r2SCAN run on trigonal GaLi7Nb8O16 in #164, (10-13) surface (remark: perhaps lowered by a distortion) finished: surface formation energy = 1.31 J m⁻²
r²SCAN+rVV10 run on alpha-PtO2 in P-3m1 finished: ΔEf = -0.60 eV atom⁻¹ [experiment: PtO2 (phase not stated): formation enthalpy -134 kJ/mol (298 K)]
r2SCAN run on orthorhombic AlGa2Ni5 in #65 finished: mean atomic volume = 11.4 A^3/atom
r2SCAN run on Hf2N2Te in Immm finished: mean atomic volume = 19.1 A^3/atom
r2SCAN run on PbScIn5Hf(BO3)8 in R3 finished: D_calc = 5.59 g/cm3, energy relative to competing phases = 13 meV/atom, E_coh = 6.08 eV atom⁻¹
r2SCAN run on ZrGa2Si in Cmcm finished: shear modulus μ = 40 GPa, elastic modulus = 106 GPa
r²SCAN+rVV10 run on tetragonal PtZn3 in #139 finished: total magnetic moment per atom = 0.00 Bohr magnetons per atom
r2SCAN run on orthorhombic GaNTi3 in #63 finished: ΔEf = -1.18 eV atom⁻¹
r2SCAN run on triclinic Al3As5CdPb in #1, neutral missing Cd atom (VCd) finished: change in total cell magnetization due to one vacancy = 0.00 μ_B
r2SCAN run on hexagonal Ba6CuSb2 in #189 finished: total magnetic moment per atom = 0.00 Bohr magnetons per atom
r2SCAN run on monoclinic GaO12Ti3Tl9 in #6 finished: ΔEf = -1.80 eV atom⁻¹
HSE06 run on tetragonal CdMg2S3 in #139 finished: calculated minimum direct band gap = 3.23 eV